[r2SCAN] CoMoNb2 in P4/mmm, tetragonal: N(E) within ~0.2 eV of EF = 0.583 states/eV per atom, average Fermi velocity = 3.909 10⁵ m/s, spin polarization P close to the Fermi level = 51.34 %, largest local magnetic moment (spin contribution) = 1.598 Bohr magnetons
[r2SCAN] AlGeSb in P-3m1, on the lattice of GaGeSb: N(E) within ~0.2 eV of EF = 0.055 states/eV per atom
[WC] GaGd3O in Pm-3m, cubic, ε_[001] = -3.6%, uniaxial (remark: not the ground state): N(E) within ~0.2 eV of EF = 0.967 states/eV per atom, spin polarization P close to the Fermi level = -47.16 %, largest local magnetic moment (spin contribution) = 6.923 Bohr magnetons
[MN15-L] antiperovskite InLa3O in Pm-3m, cubic, uniaxial strain ∥ [110]: +2.25%, transverse dimensions constant: N(E) within ~0.2 eV of EF = 0.585 states/eV per atom